C38H34N6 in No. 2 was studied in r2SCAN+rVV10 shifted to the HSE06 gap, where its direct absorption at 589 nm equals 14 per μm.
Within r2SCAN+U shifted to the HSE06 gap, Cd2Cr3O8 in No. 2 is found to have a direct absorption at 589 nm of 5.2 per μm.